Computed values

Calculations on the Ca3Pt(0 1 0) surface (Cmcm) with RPBE yield a RPBE adsorption energy of H of -0.40 eV.